First-principles data

HSE06 run on ordered Ga0.125Al0.875P0.25As0.75 in Pm, no. 6 finished: ⟨d⟩ from the Ga site to its 4 NNs = 2.439 angstrom
r2SCAN run on ordered CuGaSi0.5Ge0.5Se4 in C2, no. 5 finished: ⟨d⟩ from the Ga site to its 4 NNs = 2.430 angstrom